Computed values

We ran evGW0@r²SCAN on BaAu2SiTe3Se (P1) and found that its calculated lowest direct bandgap is 1.654 eV.
When Cd4SnTe5 (R3m) (on the lattice of Cd4ZnTe5) is calculated with HSE, the calculated lowest direct bandgap is 1.719 eV.
We ran HSE on Cu₄ZrS₄ (I4̄2m) and found that its calculated lowest direct bandgap is 2.950 eV.
When Na₂Ga₂TeSe₃ (C2) is calculated with r²SCAN+D3(BJ), the calculated lowest direct bandgap is 2.285 eV.
We ran HSE on ilmenite-type CaPbO₃ and found that its calculated lowest direct bandgap is 3.183 eV and its directional harmonic mean hole mass ⟨1/m_h*⟩⁻¹ is 2.794 m0.
When HfRuCoAl (F4̄3m) (constrained to the HfRuIrAl lattice) is calculated with HSE (remark: doubtful), the calculated lowest direct bandgap is 0.535 eV.
We ran DSH on Ga₂AlP₂As (P3m1) ((0001) biaxial strain, ε = +3.6%) and found that its calculated lowest direct bandgap is 1.728 eV.
We ran SCAN0 on CsLi2SbBr6 (R-3) and found that its calculated lowest direct bandgap is 4.556 eV.
When Hf₃TiO₈ (Immm) is calculated with DD-r²SCANH, the calculated lowest direct bandgap is 4.910 eV.
We ran GW (G0W0@PBEsol) on TiSiC2 (P-4m2) (-2% uniaxial strain along [001]) and found that its calculated lowest direct bandgap is 0.859 eV.
We ran HSE on Hg₄ZnS₄Se (R3m) and found that its calculated lowest direct bandgap is 0.668 eV.
When Cs₂HgGeSe₄ (I4̄) is calculated with HSE, the calculated lowest direct bandgap is 1.924 eV.